DFT results

crystal	case	theory	remark	result
the aqueous cleavage of the Hf-O bond of Hf(OH)3-OTi(OH)3 (a cluster model of doped or mixed HfO2) by water	3 further explicit waters, in pure water, hydrolysis	ωB97M-V/SMD//B3LYP-D4	this method missed its lab check; the change with temperature is unreliable; the metal has fewer neighbors than in many solids, so may react far more easily than its film; the metal may hold too few waters; ωB97M-V's barriers on metals are below measured ones; forms with a further bridge, which can be much lower, were left out	ΔG‡ at 80 °C (maximum rise in G from the reactants or any prior minimum) 78.3 kJ mol⁻¹; common logarithm of the transition-state theory (TST) rate per bond per second in pure water at 80 °C 1.3; ΔG‡ at 160 °C (maximum rise in G from the reactants or any prior minimum) 81.3 kJ mol⁻¹; common logarithm of the transition-state theory (TST) rate per bond per second in pure water at 160 °C 3.1
Ga–N bond cleavage in Ga(OH)2(H2O)-NH2 (a cluster model of GaN) by OH⁻ in aqueous solution	hydrolytic pathway, 1 M etchant, 3 added explicit waters	ωB97M-V/SMD//B3LYP-D4	this method missed its lab check; the change with temperature is unreliable; the metal has fewer neighbors than in many solids, so may react far more easily than its film; the metal may hold too few waters; ωB97M-V's barriers on metals are below measured ones	ΔG‡ at 80 °C (maximum rise in G from the reactants or any prior minimum) 9.2 kJ mol⁻¹; log10 k (Eyring, per bond, k in s⁻¹, 80 °C, 1 M etchant) 11.5
the aqueous cleavage of the Si-N bond of Si(OH)3-NHSiH3 (a cluster model of silicon nitride) by water (helped by ethylenediamine)	3 further explicit waters, etchant at 1 mol/L, associative path	ωB97M-V/SMD//B3LYP-D4	this method missed its lab check; the change with temperature is unreliable; ωB97M-V's Si-N barriers are far below those from measured etch rates	ΔG‡ at 80 °C (maximum rise in G from the reactants or any prior minimum) 80.3 kJ mol⁻¹; log10 k (Eyring, per bond, k in s⁻¹, 80 °C, 1 M etchant) 1.0
aqueous cleavage of the Si-H bond of Si(SiH3)(NH2)(OH)-H (a cluster model of silicon with nitrogen) by HF2⁻	associative pathway, 3 additional explicit waters, etchant concentration 1 mol/L	ωB97M-V/SMD//B3LYP-D4	this method missed its lab check; the change with temperature is unreliable; probably overstates the barrier, as another protonated group would leave first	ΔG‡ at 80 °C (maximum rise in G from the reactants or any prior minimum) 75.3 kJ mol⁻¹; log10 k (Eyring, per bond, k in s⁻¹, 80 °C, 1 M etchant) 1.7
aqueous-phase oxidation of SiH2(OH)-Si(SiH3)3 (a model cluster for silicon) by HO2⁻ at the Si-Si bond	3 additional explicit water molecules, 1 M etchant, stepwise oxidation	ωB97M-V/SMD//B3LYP-D4	this method missed its lab check; the change with temperature is unreliable	ΔG‡ at 80 °C (maximum rise in G from the reactants or any prior minimum) 34.2 kJ mol⁻¹; log10 k (Eyring, per bond, k in s⁻¹, 80 °C, 1 M etchant) 7.8
Al–Sb bond cleavage in Al(OH)2(H2O)-SbH2 (a cluster model of AlSb) by H3PO4 in aqueous solution	3 extra explicit H2O, [etchant] = 1 M, incoming ligand coordinates to the metal first	ωB97M-V/SMD//B3LYP-D4	this method missed its lab check; the change with temperature is unreliable; the metal has fewer neighbors than in many solids, so may react far more easily than its film; the metal may hold too few waters; ωB97M-V's barriers on metals are below measured ones	ΔG‡ at 80 °C (maximum rise in G from the reactants or any prior minimum) 35.5 kJ mol⁻¹; log10 k (Eyring, per bond, k in s⁻¹, 80 °C, 1 M etchant) 7.6; ΔG‡ at 160 °C (maximum rise in G from the reactants or any prior minimum) 51.7 kJ mol⁻¹; log10 k (Eyring, per bond, k in s⁻¹, 160 °C, 1 M etchant) 6.7
NH3-assisted hydrolysis of the Si–O bond in the SiO2 cluster model Si(OH)3-OSiH3 in aqueous solution	associative pathway, 3 additional explicit waters, etchant concentration 1 mol/L	ωB97M-V/SMD//B3LYP-D4	this method missed its lab check; the change with temperature is unreliable	ΔG‡ at 80 °C (maximum rise in G from the reactants or any prior minimum) 74.6 kJ mol⁻¹; log10 k (Eyring, per bond, k in s⁻¹, 80 °C, 1 M etchant) 1.8
hydrolytic cleavage of the Si–F bond in Si(OH)F2-F in liquid water	associative pathway in pure water, 3 extra explicit H2O	ωB97M-V/SMD//B3LYP-D4	this method missed its lab check; the change with temperature is unreliable	ΔG‡ at 80 °C (maximum rise in G from the reactants or any prior minimum) 41.2 kJ mol⁻¹; common logarithm of the transition-state theory (TST) rate per bond per second in pure water at 80 °C 6.8; ΔG‡ at 160 °C (maximum rise in G from the reactants or any prior minimum) 54.2 kJ mol⁻¹; common logarithm of the transition-state theory (TST) rate per bond per second in pure water at 160 °C 6.4
aqueous cleavage of the Si-N bond of Si(NH2)2-NH in the ring Si(NH2)2NH(SiH2NH) (a cluster model of silicon nitride) by F⁻	associative pathway, 3 additional explicit waters, etchant concentration 1 mol/L	ωB97M-V/SMD//B3LYP-D4	this method missed its lab check; the change with temperature is unreliable; ωB97M-V's Si-N barriers are far below those from measured etch rates	ΔG‡ at 80 °C (maximum rise in G from the reactants or any prior minimum) 66.2 kJ mol⁻¹; log10 k (Eyring, per bond, k in s⁻¹, 80 °C, 1 M etchant) 3.1
F⁻-induced Si–N bond scission in Si(NH2)2F-NHSiH3 (a cluster representing silicon nitride) in water	associative pathway, 3 additional explicit waters, etchant concentration 1 mol/L	ωB97M-V/SMD//B3LYP-D4	this method missed its lab check; the change with temperature is unreliable; ωB97M-V's Si-N barriers are far below those from measured etch rates	ΔG‡ at 80 °C (maximum rise in G from the reactants or any prior minimum) 83.4 kJ mol⁻¹; log10 k (Eyring, per bond, k in s⁻¹, 80 °C, 1 M etchant) 0.5
aqueous cleavage of the Si-H bond of Si(SiH3)3-H (a cluster model of silicon) by HF2⁻ with NH4⁺	explicit solvation by 3 extra waters, 1 molar etchant in preassociated form, associative channel	ωB97M-V/SMD//B3LYP-D4	this method missed its lab check; the change with temperature is unreliable	ΔG‡ at 80 °C (maximum rise in G from the reactants or any prior minimum) 98.1 kJ mol⁻¹; log10 of the Eyring rate constant per bond (s⁻¹) at 80 °C and 1 M preassociated etchant -1.6
aqueous cleavage of the Si-Si bond of SiH3-SiH3 (a cluster model of silicon) by water	model with 3 extra explicit waters, reacting directly in pure water without forming an adduct	ωB97M-V/SMD//B3LYP-D4	this method missed its lab check; the change with temperature is unreliable	ΔG‡ at 80 °C (maximum rise in G from the reactants or any prior minimum) 139.9 kJ mol⁻¹; common logarithm of the transition-state theory (TST) rate per bond per second in pure water at 80 °C -7.8; ΔG‡ at 160 °C (maximum rise in G from the reactants or any prior minimum) 151.5 kJ mol⁻¹; common logarithm of the transition-state theory (TST) rate per bond per second in pure water at 160 °C -5.3